Calculated properties

- free-standing fluorite-type CeO2 (Fm-3m) nanosheet with (100) faces and 6 cation layers, H2O coverage of 1 per 29 Å² on each side: r²SCAN on r²SCAN+rVV10 geometries (remark: not checked against measurements) energy relative to the bulk cubic (fluorite, Fm-3m) phase and free H2O at 0 K 239.6 meV per cation